HSE gives AgSnAsSe3 [P21/m, monoclinic] a calculated direct band gap of 0.97 eV, a calculated SOC-corrected band gap of 0.81 eV and a calculated minimum vertical band gap in the presence of SOC of 0.95 eV.
r2SCAN+rVV10 predicts that SbBO3 [P-1, triclinic] has a calculated direct band gap of 3.47 eV and a calculated SOC-corrected band gap of 3.14 eV.
HSE gives C30H30O6S2 [C2, monoclinic] a calculated direct band gap of 4.50 eV and a calculated SOC-corrected band gap of 4.45 eV.
HSE gives C16H28N2O5S [P1, triclinic] a calculated direct band gap of 6.21 eV and a calculated SOC-corrected band gap of 6.21 eV.
HSE gives 84R-SiC [R3m] a calculated direct band gap of 4.08 eV and a calculated SOC-corrected band gap of 2.86 eV. Experiment gives SiC (3C) a band gap of 2.3 eV (indirect; same value listed for 0 K and room temperature). Experiment gives SiC (cubic, F-43m) a smallest direct gap of 6.0 eV (300 K).
GW (G0W0 from r2SCAN) gives MgZnGe2O6 [C2/c] a calculated direct band gap of 5.51 eV, a quasiparticle renormalization factor Z at the VBM of 0.78, a QP weight at the CBM of 0.84, a calculated SOC-corrected band gap of 5.27 eV and a calculated minimum vertical band gap in the presence of SOC of 5.51 eV.
HSE gives CaZnSnO4 [Imma] a calculated direct band gap of 3.43 eV, a calculated SOC-corrected band gap of 3.37 eV and a calculated minimum vertical band gap in the presence of SOC of 3.43 eV.
HSE gives Rb4PdO4 [C2/m] a calculated direct band gap of 1.33 eV.